Computed values

- cubic scandium mononitride, -2.25% biaxial (001) strain at constant perpendicular cell length: PET-MAD-S 1.6 (machine-learned potential) E_strain 20.28 meV atom⁻¹, mean in-plane stress (negative in compression) -13.72 GPa
- HfWO5 [Pmn21], under biaxial strain of +0.5% in the (010) plane: PET-OMat-S (machine-learned potential) E_strain 0.857 meV atom⁻¹, mean in-plane stress (negative in compression) 1.819 GPa